formula, case, functional, remark, adsorption energy (negative if bound) [eV]
GaEt3 adsorbed on α-cristobalite SiO2(101) with 2.4 OSiMe3 and 2.4 OH per nm², "adsorbed as the whole molecule, 0.61 per square nanometre", r2SCAN+rVV10, "not checked against measurements; distant slab atoms move, so it may depend on the cell's size; one of several forms of this termination", -0.67